At the r²SCAN+D4 level, TiTe3 (titanium tritelluride) (space group P2_1/m) shows a bulk elastic modulus of 31 GPa. At the r²SCAN level, YAu3Zn2 (space group Pnma) shows a bulk elastic modulus of 97 GPa.